Computed values

tetragonal MgCuSbBr [P4/mmm, no. 123] | PET-OMat-S (machine-learned potential) | heat of formation: -0.23 eV per atom
rhombohedral In3Ga4N2As5 [R3m, no. 160] | PET-OMAD-S (machine-learned potential) | heat of formation: -0.06 eV per atom
cubic Na2YAuBr6 [Fm-3m, no. 225] | revPBE | heat of formation: -1.40 eV per atom
monoclinic MnSbO2F2 [C2/c, no. 15] | PBE+U | heat of formation: -2.31 eV per atom